Task: estimate the AM05 result for monoclinic Sn$_{2}$AuAg$_{3}$Pd$_{6}$ (space group Cm) (remark: doubtful: it includes the strain energy of another functional's geometry).
Answer: enthalpy of mixing ΔH$_{mix}$ from the Cmmm end members Pd$_{3}$Ag$_{2}$Sn and Pd$_{3}$Au$_{2}$Sn -3.618 meV per atom